With r2SCAN, we obtain for Pb2NbTiO6 (space group P4/mmm, no. 123) a theoretical band gap of 0.00 eV.